First-principles data

Crystal  Space group  System  Theory  Result
Ti3AlB3Sb  P-6m2  -  DFT (r2SCAN)  volumetric mass density 4.87 g/cm^3; cohesive energy per atom 5.59 eV/atom; DOS at the Fermi level 0.296 per eV per atom
ScMo2N4  P63/mmc  -  DFT (r2SCAN)  volumetric mass density 6.92 g/cm^3; cohesive energy per atom 5.78 eV/atom; DOS at the Fermi level 0.638 per eV per atom
Y6ZnS5  P4/nmm  no spin  DFT (r2SCAN)  volumetric mass density 4.83 g/cm^3; cohesive energy per atom 5.37 eV/atom; DOS at the Fermi level 0.40 per eV per atom
Ti4C2S3  P63/mmc  -  DFT (r2SCAN)  volumetric mass density 4.04 g/cm^3; energy above the lowest-energy combination of other phases 124 meV per atom; cohesive energy per atom 6.04 eV/atom; DOS at the Fermi level 0.62 per eV per atom
KBa4Sr3Bi3Te3  P21/m  -  r2SCAN+rVV10  volumetric mass density 5.22 g/cm^3; energy above the lowest-energy combination of other phases 81 meV per atom; cohesive energy per atom 3.64 eV/atom
Zr4O6(OH)4·H2O  C2/c  -  DFT (r2SCAN)  volumetric mass density 4.55 g/cm^3; energy above the lowest-energy combination of other phases 44 meV per atom; cohesive energy per atom 5.78 eV/atom
BaLa2CdSe5  I4/mcm  -  r2SCAN+rVV10  volumetric mass density 6.01 g/cm^3; energy above the lowest-energy combination of other phases 46 meV per atom; cohesive energy per atom 4.80 eV/atom
Ti2TaSi2  P4/mbm  -  DFT (r2SCAN)  volumetric mass density 7.27 g/cm^3; energy above the lowest-energy combination of other phases -6 meV per atom; cohesive energy per atom 6.12 eV/atom; DOS at the Fermi level 0.41 per eV per atom
SrV2F12  P21  -  r2SCAN+U+rVV10  volumetric mass density 3.35 g/cm^3; energy above the lowest-energy combination of other phases 28 meV per atom
CoNi7  P21/m  -  DFT (r2SCAN)  volumetric mass density 9.19 g/cm^3; energy above the lowest-energy combination of other phases 36 meV per atom; cohesive energy per atom 4.63 eV/atom; DOS at the Fermi level 1.07 per eV per atom
In2TeS  R3m  -  optB86b-vdW  volumetric mass density 5.23 g/cm^3; energy above the lowest-energy combination of other phases 50 meV per atom
K4MnNb2Te8  P-1  -  r2SCAN+rVV10  volumetric mass density 4.15 g/cm^3; energy above the lowest-energy combination of other phases 82 meV per atom; cohesive energy per atom 3.49 eV/atom